compound	symmetry	functional	remark	result	observed
Li3Mg	Fm-3m	PBE	-	atomic volume 20.2 Å^3/atom	-
CsMnCl4	P21/c	r2SCAN+U fit to orders, Monte Carlo	-	T_N (fit to magnetic configurations) 143 K	-
PbBi2CuO5	P-1	r²SCAN	-	formation enthalpy -1.14 eV atom⁻¹	-
RbKPd	F-43m	r2SCAN+rVV10	-	atomic volume 40.1 Å^3/atom	-
K2CoCl6	Fm-3m	r2SCAN+U	the magnetic order is undecided	magnetization M 0.33 μB/atom	-
Ba2AuInO4	P4/mmm	r²SCAN	-	atomic volume 18.4 Å^3/atom	-
HgCr2Se3S	Imm2	r2SCAN fit to orders	-	magnon bandwidth W from a fit to the energies of magnetic configurations 89 meV; θCW (fit to energies of magnetic configurations) 307 K; spin-wave stiffness D from energy mapping 94 meV Å²	-
LuNiGe	Pnma	r²SCAN	-	atomic volume 16.6 Å^3/atom	-
Cs3LuO3	C2/m	r2SCAN+rVV10	-	formation enthalpy -2.19 eV atom⁻¹	-
LuPd2Si2	I4/mmm	r²SCAN	-	theoretical density 8.93 g/cm^3; energy relative to competing phases -65 meV atom⁻¹; E_coh 5.28 eV atom⁻¹; DOS(EF) 0.42 per eV per atom	-
Na2Cr2O7	C2	PBE	-	formation enthalpy -1.87 eV atom⁻¹	Na2Cr2O7 (P-1): formation enthalpy = -1978.6 kJ/mol (298 K)
Pb2ReO4F3	Cc	HSE06	-	calculated electronic band gap 4.57 eV	-